First-principles data

r²SCAN gives tetragonal zirconium iron silicide (ZrFe4Si2) in P42/mnm, #136 (remark: doubtful) a heat of formation of -0.4 eV atom⁻¹.
PBEsol+DMFT predicts that orthorhombic iron cobalt germanide (Fe2Co5Ge) in Pbam, #55 has a maximum PM-phase persistent d-shell moment of 2.441 μ_B and a highest instantaneous on-site magnetic moment of the d electrons of 2.695 μ_B.